formula & system & theory & remark & log10 of the reactive sticking probability at 300 °C, assuming no blocking by the layer \\
\hline
Ru(CO)₅* dissociation into Ru(CO)₄* and CO* on H-precovered Ru(0001) (7.5 H/nm²) & in-plane cell area 1.59 nm² & harmonic transition-state theory on r2SCAN+rVV10//rev-vdW-DF2 & the same calculation in rev-vdW-DF2 missed its lab check on clean surfaces' barriers; may be too fast, as any rise to the separated fragments isn't counted & 0.0 \\
splitting of adsorbed CO into adsorbed carbon and oxygen atoms on the molybdenum (110) surface already carrying 6.2 bromine atoms per square nanometer & in-plane cell area 1.12 nm² & harmonic transition-state theory on rev-vdW-DF2 & this method missed its lab check on clean surfaces' barriers; the barrier may be too high, as the path starts above the reactants' lowest state; any barrier to entering the layer is left out & 0.0 \\